PET-OMat-S (machine-learned potential) run on Mn₃Pd₂ in P4/mmm (remark: not the ground state; without LO-TO splitting) finished: top optical phonon = 231 cm-1
r2SCAN meta-GGA run on IrAg2CuAl4 in P3m1, +1.6% uniaxial strain along [11-20] (remark: without LO-TO splitting) finished: top optical phonon = 376 cm-1
HSE06 hybrid DFT run on Mg2CuAu4 in I4/mmm (remark: without LO-TO splitting) finished: top optical phonon = 268 cm-1
DFT-LDA run on A15 V3Sn in Pm-3n (remark: without LO-TO splitting) finished: top optical phonon = 269 cm-1
Stillinger-Weber (force field) run on Zn₄HgSeTe₄ in I-4 (remark: without LO-TO splitting) finished: top optical phonon = 301 cm-1
MACE-MPA-0 (machine-learned potential) run on MgAu₂O₄ in I4₁/a (remark: without LO-TO splitting) finished: top optical phonon = 583 cm-1
rVV10 run on SiHF3 in Cmc21, at 4.5 GPa (remark: without LO-TO splitting) finished: top optical phonon = 2382 cm-1
GGA-PBEsol run on Sc₃PtZn₂ in P-3m1 (remark: without LO-TO splitting) finished: top optical phonon = 249 cm-1